Calculated properties

| Formula | Space group | System | Theory | Result | measured |
|---|---|---|---|---|---|
| Al(110) | I4/mmm | 22.0-Å-thick slab | GGA-PBEsol | specific surface energy 1.11 J/m^2 | Al (Fm-3m): mean surface energy 0.98 J/m² (crystal-vapor) |
| W2Ta | P63/mmc | - | HSE06 hybrid DFT | volume 17.3 Å³ per atom | - |
| Zr4Ru7Si6 | Im-3m | Ta substituting for Zr, 1 in 8 | r2SCAN meta-GGA | substitutional energy 1.24 eV | - |
| NbTa2AsP2 | - | (010)-cut slab, approximately 15 Å in thickness, {10-10}-oriented with respect to the parent hexagonal axes | r2SCAN meta-GGA | WF 4.27 eV | - |
| Bi2Ge3O9 | P63/m | As substituting for O (next to 1 Ge), 1 in 18 | HISS | computed largest gap near E_F 2.212 eV; computed HOMO-LUMO gap 2.212 eV; cell spin magnetic moment 1 μB; largest local magnetic moment (spin contribution) 0.415 μB | - |
| IrRh3 | - | (111) film, about 11 Å thick, with Sb for the outermost Ir | HSE06 hybrid DFT | WF 4.83 eV | - |
| chalcopyrite AgAlSe2 | I-42d | Pb substituting for Ag, 1 in 10 | MACE-MPA-0 (machine-learned potential) | substitutional energy 0.54 eV | - |
| Al2Ag3Au3(10-10) | P-62m | 12.5-Å-thick slab | GGA-PBEsol | computed bandgap 0.00 eV | - |